WC [P-6m2], dissolved Cr, rich limits set by the pure elements or spontaneous vacancies, ignoring other compounds
functional: r2SCAN
remark: not checked against measurements
equilibrium interstitial diffusion activation energy Q in the W-rich limit, measured from its lowest-energy site: 9.77 eV
equilibrium interstitial diffusion activation energy Q in the C-rich limit, measured from its lowest-energy site: 10.23 eV